Simulation summary

rev-vdW-DF2//r2SCAN+rVV10 predicts that the reaction P(SiH3)3(g) → P(SiH3)2* + SiH3* (dissociative adsorption; the two halves go to the two atoms of one dimer) at whichever two nearby dimer atoms give the lowest path (bare Si and bare Si) on adsorbate-free Si(001)-(2×1) (periodic surface cell, 2.36 nm²) (remark: r2SCAN+rVV10 missed its lab check on barriers; a lower path may exist) has an activation barrier relative to the adsorbed state of 0.41 eV, a TS energy vs. separated reactants of -1.22 eV and a reverse barrier of 1.25 eV. RPBE//r2SCAN+rVV10 gives the reaction O-Hf(C5H5)(NMe2)2* → O-HfH(C5H5)(NMe2)* + MeN=CH2 (β-hydride elimination; following O-H* + HfCp(NMe2)3 → O-Hf(C5H5)(NMe2)2* + HNMe2; the grafted Hf is bonded to one O of the surface) on α-cristobalite SiO2(101) with 4.9 single silanols per nm² (1.63 nm² cell) (remark: not checked against measurements; a lower path may exist) a reaction barrier of 2.03 eV, an activation energy of the reverse reaction starting from the adsorbed products of 0.77 eV and an energetic span δE, max(Ej − Ei) with state j after state i, desorption included of 2.03 eV. ωB97M-V//r2SCAN+rVV10 predicts that the reaction N-H* + RuCpEt(CO)2 → N-Ru(C5H5)(CO)2* + C2H6 (RuCpEt(CO)2 = dicarbonyl(cyclopentadienyl)(ethyl)ruthenium) on NH2/NH-terminated amorphous Si3N4 (4.3 NH2/nm², 4.3 NH/nm²) (simulation cell cross-section 1.16 nm²) (remark: r2SCAN+rVV10 missed its lab check on barriers; its edge-sharing tetrahedra may be unusually reactive; one patch of a glass that a learned potential made; the slab has a lower form) has an activation energy from the adsorbed state of 2.65 eV and an apparent activation energy relative to the separated reactants of 1.78 eV. r2SCAN+rVV10 predicts that the reaction O-H* + HfBr4 → O-HfBr3* + HBr (first ligand exchange) on hydroxyl-terminated α-Al2O3(0001), 15.3 bridging OH per nm² (periodic surface cell, 1.37 nm²) (remark: this method missed its lab check on barriers; a lower path may exist) has an activation barrier relative to the adsorbed state of 1.54 eV, a TS energy vs. separated reactants of -1.19 eV and an activation energy of the reverse reaction starting from the adsorbed products of 0.91 eV. HSE06-D3(BJ)//r2SCAN+rVV10 gives the reaction SiH4(g) → SiH3* + H* (dissociative adsorption) at the two atoms of one dimer (bare Ge and bare Ge) on adsorbate-free Si(001)-(2×1) (periodic surface cell, 2.36 nm²) (remark: r2SCAN+rVV10 missed its lab check on barriers) an activation barrier relative to the adsorbed state of 0.67 eV, a TS energy vs. separated reactants of 0.14 eV, a reverse barrier of 1.85 eV and an energetic span δE, max(Ej − Ei) with state j after state i of 0.67 eV.